First-principles data

| Crystal | Space group | Case | Theory | Remark | Lattice thermal conductivity κ_L at 300 K for a boundary mean free path of 20 nm [W/mK] | Lattice thermal conductivity κ_L at 300 K for a boundary mean free path of 100 nm [W/mK] | Lattice thermal conductivity κ_L at 300 K for a boundary mean free path of 1000 nm [W/mK] |
|---|---|---|---|---|---|---|---|
| 4H-SiC | P63mc | Mo on C's site, 4H polytype, hexagonal (h) C site, neutral, Mo relaxed off the site, like an interstitial beside a vacancy, 1e20 defects/cm³, averaged over directions | r²SCAN + T-matrix and Boltzmann transport | this method missed its lab check | 20.5 | 36.6 | 59.2 |